Calculated properties

We ran HSE06 ΔSCF on r2SCAN+rVV10 geometries on a surface Hf atom (bonded to 6 O, and to S of the adsorbate; 1.8 Å below the adsorbate-free surface's top heavy atom) beside intact adsorbed MeSH on surface-hydroxylated m-HfO2(-111) (2.3 OH_t and 2.3 OH_br per nm²) (coverage 0.76 per nm²) (remark: its lab check passed, but had no case like this; its calibration, in a metal, may not carry over; less sure for a transition metal in a compound) and found that its Hf 4f7/2 core-electron binding energy (CEBE) from the adsorbate-free substrate's vacuum level on a scale anchored to one measured line is 21.43 eV.